Task: estimate the DFT-r2SCAN result for PoY (#225).
Answer: density 7.78 g/cm3, formation energy ΔE$_{cp}$ relative to the most competing phases 68 meV atom⁻¹ and N(E$_F$) 0.66 per eV per atom